{"formula": "Ga_Ta defect at a depth of 3.7 Å in N-terminated ε-TaN(10-11)", "xc": "rev-vdW-DF2", "height of Ga relative to the top atomic plane of the clean surface [angstrom]": -3.67, "off-site relaxation distance of gallium [angstrom]": 0.05, "minimum Ga–N interatomic distance [angstrom]": 2.14, "Bader net atomic charge Q(Ga) [e]": 1.48, "maximal displacement magnitude among host atoms [angstrom]": 0.04}